[HSE] Y-doped m-Hf0.5Zr0.5O2 (P21/c), 12.5 cat% Y, with 3.12% compensating O vacancies, fully relaxed Hf14Zr14Y4O62 supercell, one special quasi-random structure: mean static dielectric constant at fixed strain = 17.8, lowest principal clamped static permittivity ε^S = 15.6, intermediate principal component of the static permittivity tensor (clamped) = 18.2, largest eigenvalue of the static dielectric tensor at fixed strain = 19.7
[r2SCAN+rVV10] monoclinic (P21/c) ZrO2 with La on 3.12% of the cation sites and Ta on 3.12% of the cation sites, stress-free, one quasi-random Zr30LaTaO64 cell: mean static dielectric constant at fixed strain = 20.5, lowest principal clamped static permittivity ε^S = 16.6, intermediate principal component of the static permittivity tensor (clamped) = 21.6, largest eigenvalue of the static dielectric tensor at fixed strain = 23.3